Crystal; Space group; System; Theory; Remark; Result
3-atom magnesium cluster adsorbed on the α-cristobalite SiO2(101) surface bearing 2.4 trimethylsiloxy and 2.4 OH groups per nm²; -; lowest form found, unreacted with the surface; r2SCAN+rVV10; "this method missed its lab check; an atom lies within the surface; may include a change of the surface itself; includes the cost of raising sunken adatoms to the surface"; "binding energy per atom relative to isolated adatoms (positive = bound) 0.25 eV; E_(N−1) + E_1 − E_N (adsorbed clusters and isolated adatom) 0.64 eV"
Ta at the coincidence interface of Ru(0001) with N-terminated wurtzite AlN(000-1); -; one solute atom per 0.76 nm², matched at 4:3 surface cells, rotated by 30°, AlN strained by 0.5% and 0.5%; RPBE; "not checked against measurements; an idealized interface, with no sites tried inside the AlN"; E_seg,min (from a bulk Ru substitutional site, negative if bound) -1.29 eV
wurtzite GaN; P63mc; Be on Ga's site next to In on Ga's site, charge 0, spin 1/2, about C1 symmetry, nucleus: In with 4 N at 2.10 to 2.12 Å, part of the defect, 3.82 Å from the atom with the most spin; PBEsol on HSE06 geometries; the sign means little, as η is near 1; C_Q(¹¹⁵In) -59.0 MHz
non-crystalline In–Ga–Zn oxide with [In]:[Ga]:[Zn] = 10:1:1; -; "O atom (bonded to 3 In and 1 Ga; 3.95 Å from the defect) at interstitial H (charge +1; as a hydroxyl; nearest metals Zn at 2.5 Å, In at 2.8 Å, In at 2.9 Å, In at 3.0 Å and In at 3.0 Å)"; LAK on r2SCAN geometries; "such values missed their lab check; a learned potential made the glass; the structure isn't a minimum in HSE06; includes a lasting rearrangement of the glass"; ¹⁷O quadrupolar coupling constant C_Q -2.33 MHz
monoclinic indium gallium zinc oxide; P2/m, #10; (N(O) + W(In)) complex, Ga and Zn ordered in rows, charge +1, spin 1/2, on the In site with 6 O at a mean 2.19 Å and the O site with 1 Ga and 3 In at a mean 2.15 Å, about Cs symmetry, nucleus: O with 1 Ga at 1.96 Å and 3 In at 2.18 to 2.22 Å, 4.09 Å from the atom with the most spin, mean of 2 alike; r2SCAN on HSE06 geometries; "sensitive to the k-mesh; in a test radical the isotropic part was over 25% off the all-electron value"; "¹⁷O Fermi contact term -10.4 MHz; anisotropic part b of the ¹⁷O hyperfine interaction (A∥ = a_iso + 2b) -1.37 MHz"
amorphous In-Ga-Zn oxide (In:Ga:Zn = 2:1:2); -; "O atom (bonded to 2 In and 1 Zn; 2.92 Å from the defect) at an O vacancy holding two H (charge 0; as two H on metals; the missing O was bonded to 1 In, 1 Ga and 1 Zn; nearest metals Ga at 1.7 Å, Zn at 2.1 Å, In at 2.2 Å, Zn at 3.4 Å and Ga at 3.5 Å)"; DFT (r2SCAN); "such values missed their lab check; a learned potential made the glass"; "¹⁷O quadrupolar coupling constant C_Q 5.67 MHz; EFG tensor asymmetry 0.42"
pre-reactive complex for the oxidative addition reaction Ru(CH2CHCH2)2 + SiH2Cl2 → Ru(CH2CHCH2)2(SiH2Cl)Cl in the gas phase; -; singlet; ωB97M-V//ωB97X-D3(BJ); not checked against measurements; enthalpy relative to the separated reactants at 298 K -164.4 kJ/mol
hydroxylated monoclinic HfO2 (-111) facet with 2.3 terminal OH and 2.3 μ-OH groups per nm²; -; "O atom (in H2O2Zr; bonded to H and Zr, and to Hf of the surface) of the adsorbed product of the step O-H* + O-Zr(OH)3* → (O)2Zr(OH)2* + H2O (earlier: ZrCl4 binds at O-H and loses Cl as HCl, then H2O replaces the grafted group's Cl with OH, releasing HCl (three times)), coverage 0.76 per nm²"; HSE06 ΔSCF on r2SCAN+rVV10 geometries; "its lab check passed, but had no case like this; the product may have lower forms"; "binding energy E_b of the oxygen 1s level with respect to the vacuum level of the surface without adsorbates (calibrated to one measured line) 537.23 eV; ΔBE(O 1s) vs. the substrate peak 2.04 eV"
isolated neutral Re–Ir atom pair; -; lowest electronic state found, relative to the separate atoms; scalar-relativistic PBE0; "not checked against measurements; lacks spin-orbit coupling, which matters here"; "interatomic potential energy U(r) at r = 1.8 Å 0.394 eV; interatomic potential energy U(r) at r = 2 Å -2.519 eV"
ZB AlN containing 12.5% zinc and 4.17% tungsten (cation basis); -; stress-free, one quasi-random Al40Zn6W2N48 cell; DFT (LDA); not checked against measurements; cell parameter a 4.384 Å
gaseous Cu(OEt); -; name: ethoxocopper; binary-encounter-Bethe (BEB) theory on G0W0 levels//ωB97X-D3(BJ); not checked against measurements; "electron-impact total ionization cross section (TICS) at 10 eV 0.236 Å²; electron-impact total ionization cross section (TICS) at 12 eV 0.760 Å²; electron-impact total ionization cross section (TICS) at 15 eV 1.94 Å²; electron-impact total ionization cross section (TICS) at 20 eV 4.29 Å²; electron-impact total ionization cross section (TICS) at 30 eV 7.70 Å²; electron-impact total ionization cross section (TICS) at 50 eV 10.9 Å²"
monoclinic zirconium oxide; -; (Al(Zr) + C(O)) complex, in its lowest form at each charge; DD-r2SCAN; not checked against measurements; "lowest principal elastic dipole moment at charge +1 and E_F = E_v (positive sign: defect expands the lattice) -8.6 eV; intermediate principal value of the elastic dipole tensor (positive = expansive) for charge state +1, Fermi level at the VBM -3.1 eV; most positive principal value of the elastic dipole tensor for charge state +1, Fermi level pinned at the VBM (positive for an expansive defect) 8.2 eV"
Si3Ge (P-4m2) with Bi on 1.04% of the Si sites (3.8×10²⁰ cm⁻³); -; ordered alloy, periodic array of neutral dopants, site beside 2 Si and 2 Ge, at the undoped r2SCAN lattice, site symmetry mm2, no spin-orbit coupling; TASK on r2SCAN geometries; "the same calculation in HSE06 missed its lab check; another form is close in energy, and other methods may prefer it"; computed change in E_g with doping (host-like valence edge to host-like conduction edge) -0.023 eV
ZrO2:(Y,H) in the polar Pca2₁ phase, 6.25% cation-site Y and 3.12% anion-site H; -; stress-free, one quasi-random Zr30Y2O62H2 cell, uniform polarization reversal through the tetragonal structure; DFT-PBEsol; "the same calculation in r2SCAN+rVV10 missed its lab check; real films switch at far lower fields"; "intrinsic coercive field from the maximum slope of the switching path, forward 8.5 MV/cm; intrinsic coercive field for backward switching, from the steepest slope of the energy path 7.5 MV/cm"
subsurface interstitial N under the stepped Ir(211) surface; -; the most weakly bound atom of an adsorbed layer of 5.5 N atoms/nm² (4 per cell), with the others left on the surface, most stable site 2.15 to 4.3 Å deep; BEEF-vdW on rescaled rev-vdW-DF2 geometries; "the same calculation in rev-vdW-DF2 missed its lab check on pure metals; reference state: metastable, as a structure with two adatoms bonded lies lower"; energy relative to adsorbed N 2.57 eV
diamond cubic Si; Fd-3m; B on Si's site next to interstitial Ni, charge 0, spin 1/2, about Cs symmetry, nucleus: Si with 4 Si at 2.36 to 2.38 Å, 2.93 Å from the atom with the most spin, mean of 2 alike; hybrid DFT (HSE06); the isotropic part lacks core polarization; "isotropic HFCC of ²⁹Si -5.73 MHz; anisotropic part b of the silicon-29 hyperfine interaction (where A∥ = a + 2b) -1.42 MHz"
an extra Zn atom in amorphous W64B20N16; -; relaxed from the largest voids, mean over sites; DFT (r2SCAN); a learned potential made the glass; "net Bader charge on Zn at the saddle point of the lowest-barrier jump 0.21 e; V_Bader(Zn) at the lowest-barrier saddle point 11.3 Å3; magnetic moment of Zn at the saddle point of the lowest-barrier hop 0 μB; nearest-neighbor distance of Zn at the saddle point of the lowest-barrier hop 1.99 Å"
gas-phase ion-pair formation e⁻ + GeH2(NMe2) → GeH2⁻ + NMe2⁺ (rearranged) + e⁻; -; -; CCSD(T)//ωB97X-D3(BJ); not checked against measurements; thermodynamic threshold (T = 0 K) 6.80 eV
copper; Fm-3m, #225; ordered alloy with Cd substituting for 1 of 16 Cu atoms, neutral Cu15Cd cell of symmetry Im-3m, in tension along [110], other stresses relaxed; DFT (r2SCAN); -; "E_strain at tensile strain ε = 1% 0.5 meV atom⁻¹; E_strain at tensile strain ε = 2.5% 2.7 meV atom⁻¹; E_strain at tensile strain ε = 5% 9.1 meV atom⁻¹; E_strain at tensile strain ε = 6.2% 12.9 meV atom⁻¹; E_strain at tensile strain ε = 7.5% 16.7 meV atom⁻¹; E_strain at tensile strain ε = 10% 23.7 meV atom⁻¹"
2-atom Ti cluster on clean W2N(001) in the tetragonal β-Mo2N structure type; -; lowest form found, unreacted with the surface; DFT-PBEsol; "the same calculation in r2SCAN+rVV10 missed its lab check; the intact adatom is only metastable; rests on an intact structure that is metastable against reacting with the surface; the surface is metastable, as it has a lower form"; "binding energy per atom relative to isolated adatoms (positive = bound) 0.17 eV; E_(N−1) + E_1 − E_N (adsorbed clusters and isolated adatom) 0.34 eV"
Pd_Si in RhSi(011) (MnP type, Si termination, depth 4.2 Å); -; axes b < a < c; rev-vdW-DF2; this method missed its lab check on pure metals; reaction energy ΔE for host + Pd(s) → Pd-substituted host + Si(s) 3.01 eV
amorphous In-Ga-O with In:Ga = 2:1; -; "H atom (neighbours Ga at 1.77 Å (which has 4 O), In at 1.88 Å (5 O); nearest O at 2.42 and 2.50 Å; H at 2.00 Å) at an O vacancy holding two H (charge 0; as two H on metals; the missing O was bonded to 1 In and 2 Ga; nearest metals Ga at 2.0 Å, Ga at 2.1 Å, In at 2.4 Å, In at 2.9 Å and Ga at 3.6 Å)"; LAK on r2SCAN geometries; "such values missed their lab check, which had only other elements; a learned potential made the glass"; "C_Q(²H) 0.049 MHz; EFG tensor asymmetry 0.55"
transition state on the gas-phase abstraction pathway from SiH2Cl2 + Br to SiHCl2 + HBr; -; doublet path; ωB97X-D3(BJ); -; "magnitude of the imaginary vibrational frequency 54 cm-1; sum of Hirshfeld charges on the atoms of the first reactant 0.09 e; N_α − N_β on the first reactant fragment 0.95"
Rh(111) with its terrace covered by 1.0 F per nm²; -; etch step *RhF3 + *F → RhF4(g) (the Rh is an adatom, and takes F from the terrace), 0.99 nm² cell; rev-vdW-DF2//r2SCAN+rVV10; "not checked against measurements; a higher saddle may lie on the way; its electronic state is in doubt; r2SCAN+rVV10's magnetism here may be an artefact; the initial surface has a lower form"; activation barrier 0.33 eV